DFT results

With r²SCAN, we obtain for La2CuAsS5 [Ima2] (on the lattice of La2CuSbS5) a calculated Eg of 1.63 eV.

With r²SCAN, we obtain for CuLaSi [No. 194] (uniaxial strain ∥ [112̄0]: -1.5%) a calculated Eg of 0.00 eV.